DFT results

Compound & System & Functional & Remark & ΔM$_{spin}$ of the FM slab upon adsorption [μB per molecule] \\
\hline
Co(0001) (clean surface) & ordered monolayer of the phosphonic acid C2H7O3P (R-PO(OH)2 → RPO3H* + ½ H2, R = ethyl), Γ = 3.81 molecules nm⁻², 1/cell & rev-vdW-DF2 & not checked against measurements; uncertain by about 0.2 μB & 0.0 \\